Si-centred dangling bond with O₂Si back-bonds near the interface of SiO2 on Si(001), model #2, 0.9 Å into the amorphous SiO2 from interface 1, total charge +1, reaction: Si-H + H on an anion → bare Si + H2 | HSE06 (remark: one path at one site in one model; the bonds that change differ from those named; the reactants have a lower arrangement; this method missed its lab check) | reactant-state energy measured from the separated neutral dangling bond, H2 in vacuum and a hole at the valence band maximum of silicon: -0.55 eV
Si4O5N2/Si(001), Si dangling bond (backed by three Si, a centre of the Pb family) near the interface, 0.9 Å into the Si from interface 1, total charge +1, reaction: among the atoms of Si-H + H in a bond of the channel, a step that breaks Si-H and Si-H and forms Si-Si and H-H | r2SCAN (remark: one path at one site in one model; a lower spin state wasn't relaxed; the same calculation in HSE06 missed its lab check) | reactant-state energy measured from the separated neutral dangling bond, H2 in vacuum and a hole at the valence band maximum of silicon: -0.36 eV
dangling bond on a Si atom back-bonded to two Si atoms and one O atom near the HfO2/SiO2/Si(001) interface (model 2), 0.5 Å into the Si from interface 1, the upper (001) face of Si against SiO2, total charge +1, reaction: Si-H + H in a bond of the channel → bare Si + H2 | HISS (remark: one path at one site in one model; the same calculation in HSE06 missed its lab check) | reactant-state energy measured from the separated neutral dangling bond, H2 in vacuum and a hole at the valence band maximum of silicon: -0.96 eV | transition-state energy relative to the isolated neutral dangling bond, gas-phase H2 and a hole at the Si valence-band maximum: 0.38 eV | relative energy of the final state (zero = isolated neutral dangling bond + H2 gas + hole at E_V of Si): -0.44 eV
Si2N2O/Si(001), Si dangling bond (backed by three Si, a centre of the Pb family) near the interface, 0.8 Å into the Si from interface 1, total charge +1, reaction: Si-H + H on an anion → bare Si + H2 | HISS (remark: one path at one site in one model; the H2 is bound to the site; the same calculation in HSE06 missed its lab check) | reactant-state energy measured from the separated neutral dangling bond, H2 in vacuum and a hole at the valence band maximum of silicon: -0.24 eV | transition-state energy relative to the isolated neutral dangling bond, gas-phase H2 and a hole at the Si valence-band maximum: 0.43 eV | relative energy of the final state (zero = isolated neutral dangling bond + H2 gas + hole at E_V of Si): -0.03 eV